La5Cd2Sn (space group I4/mcm), -1.2% biaxial strain in the (001) plane by DFT-PBEsol -> volume 30.0 A^3/atom
orthorhombic NiCoFe2Mn (space group Fmm2, orthorhombic), [010] axis strained uniaxially by +2% by DFT-PBEsol -> a 2.775 Å, cell length b 3.941 Å, unit-cell edge length c 19.64 Å, crystal density 8.792 g/cm^3, average distance from each atom to its closest neighbor 2.400 Å, shortest bond length from Fe to its first coordination sphere 2.396 Å
Ti2S3Te (space group P3m1) by LDA (VWN) -> calculated bandgap 0.00 eV
rhombohedral CdLaPTe (space group R-3m, rhombohedral) by TASK -> me* 0.23 m_e